BaBi2O4 (space group R-3m); rVV10; average electron effective mass 2.98 m_e